Calculated properties

Calculations on aqueous Si-N bond scission in Si(NHSiH₃)(OH)₂-NHSiH₃ (a cluster representing silicon nitride) by HF in the presence of H₃O⁺ (associative mechanism, 3 additional explicit waters, preformed etchant complex at 1 mol/L) with LC-ωPBE-D3(BJ)/SMD//B3LYP-D4 (remark: this method missed its lab check; no saddle was found, so a constrained structure stands in for it) yield a Gibbs energy of the third transition state relative to the separated reactants (Si-N breaks, 25 °C) of -9.0 kJ/mol. Calculations on thermal ALD of CuAl2 on Al/Cu-terminated θ-CuAl2(101) from [Cu(Me-amd)]2, then AlH3(N(CH3)3) (doses: 10 Pa for 2 s then 100 Pa for 10 s, with 5 s purges, Me-amd: N,N'-dimethylacetamidinate) with a mean-field microkinetic model on RPBE//rev-vdW-DF2 (worse than guessing on published processes) (remark: this model missed its lab check; growth from the precursor alone may be false; the precursor already loosens a ligand as it lands; the model has no sink for the precursor's carbon, so any that stays limits growth; saturation is unsure, as dense layers rebuild the surface; the cycles deposit an excess of the co-reactant's metal, off the film's composition; the amount may depend on the film's assumed reach; the co-reactant alone keeps depositing its own metal) yield a net Al growth per cycle (300 °C) of 1800 atoms/nm² and a net Cu growth per cycle (300 °C) of 12 atoms/nm². With PBEsol on HSE06 geometries, we obtain for Zr_Hf in HfO₂ (hafnia) [Pca2₁] (-1 charge state, S = 1/2, symmetry close to C1) (remark: the electron may be partly the host's own) a net spin on all the Hf atoms of 0.31 electrons, a net spin on all the O atoms of 0.33 electrons and a net spin on all the Zr atoms of 0.36 electrons. With HISS, we obtain for a Ge dangling bond (backed by two Ge and one Si) with added F near the interface of SiO2 on relaxed Si0.25Ge0.75(001) (0.5 Å from interface 2 on the Si₀.₂₅Ge₀.₇₅ side) (remark: one site in one model; the site was built around H, so may be tight; a lower structure may be missing; not checked against measurements) a passivation reaction energy (negative if exothermic) exchanging atoms with F2 molecules (Fermi level at mid-gap of Si0.25Ge0.75) of -3.99 eV and a passivation reaction energy (negative if exothermic) from HF, releasing 1/2 H2 (Fermi level at mid-gap of Si0.25Ge0.75) of -0.95 eV. Calculations on a Zn atom (bonded to 5 O; 3.44 Å from the defect) at an O vacancy (charge +2; the missing O was bonded to 1 In and 2 Ga; nearest metals Ga at 2.0 Å, In at 2.6 Å, Zn at 2.8 Å, Ga at 2.8 Å and Ga at 3.2 Å) in a-InGaZnO₄ at a low density of 5.24 g/cm³ with LAK on r2SCAN geometries (remark: such values missed their lab check; a learned potential made the glass; includes a lasting rearrangement of the glass) yield a quadrupole coupling C_Q of ⁶⁷Zn of -14.1 MHz. Calculations on a substrate-free layer, 0.79 nm thick, parallel to the (0001) plane of Co (cobalt) [P6₃/mmc] (4 atomic planes, ordered array of 9.6 N adatoms per nm² on the upper surface) with RPBE on rescaled PBEsol geometries (remark: a lower magnetic state may have been missed) yield a density of states at the Fermi level (per atom of the conductor) of 1.04 states/(eV atom). Calculations on an O atom (bonded to 1 In and 3 Zn; 3.19 Å from the defect) at an O vacancy (charge 0; the missing O was bonded to 2 In and 2 Zn; nearest metals Zn at 1.8 Å, In at 2.2 Å, In at 2.2 Å, Zn at 2.4 Å and Zn at 3.1 Å) in a-InZnO (In:Zn = 1:3) with DFT (r2SCAN) (remark: such values missed their lab check; a learned potential made the glass; it may ionize in a larger cell; the sign means little, as η is near 1) yield a quadrupole coupling C_Q of ¹⁷O of -1.93 MHz and a field-gradient asymmetry η of 0.99. Calculations on polar orthorhombic (Pca21) HfO2 with Be on 3.12% of the cation sites and compensating vacancies on 1.56% of the O sites (clamped to the polar phase's (111) plane at -2% biaxial strain, in its own lowest orientation, one quasi-random Hf31BeO63 cell) with r2SCAN+rVV10 yield a volume per cation site of 32.29 Å³ and a mean in-plane stress (positive if tensile) of -8.8 GPa. With DFT (r2SCAN), we obtain for a free-standing 1.62 nm diameter [110] nanowire of TaAs [I41md] (58 atoms per repeat, as Ta29As29, 300 K, current along the wire) (remark: not checked against measurements; partly reconstructed from the ideal cut; a lower structure may have been missed) a ballistic conductance (Fermi level shifted by -0.2 eV) of 4.86 G₀, a ballistic conductance (Fermi level shifted by -0.1 eV) of 3.29 G₀, a ballistic conductance (Fermi level shifted by +0.1 eV) of 3.29 G₀ and a ballistic conductance (Fermi level shifted by +0.2 eV) of 3.71 G₀. Calculations on the band of the Si-O stretch of OH bonded to Si (3 modes per cell) at the reacting site after the step Si-O-H* + HfCl4 → Si-O-HfCl3* + HCl (earlier: SiCl4 binds at O-H and loses Cl as HCl, then H2O replaces the grafted group's Cl with OH, releasing HCl (three times)) on hydroxylated (101) face of α-cristobalite SiO₂ with 4.9 OH nm⁻² present as single silanols (computational cell 1.6 nm² in area) with r2SCAN+rVV10 (remark: not checked against measurements; the product may have lower forms) yield an infrared intensity (per cell, field normal to the surface) of 200 km/mol. Calculations on Re on Cd's site in wurtzite CdSe [P63mc] with hybrid DFT (HSE06) (remark: spin-orbit coupling matters here, and is left out; less sure for a partly filled d or f shell; a charge may not be stable) yield a transition level above valence band (+3/+2) of 0.19 eV and a transition level below conduction band (+3/+2) of 1.40 eV. Calculations on InAs (indium(III) arsenide) [F4̄3m] (compression ∥ [111], all other σij = 0) with DFT (r2SCAN) yield a true compressive stress (at 12% compressive strain) of 10.4 GPa, a true compressive stress (at 14% compressive strain) of 11.6 GPa, a true compressive stress (at 16% compressive strain) of 12.6 GPa and a true compressive stress (at 18% compressive strain) of 13.7 GPa.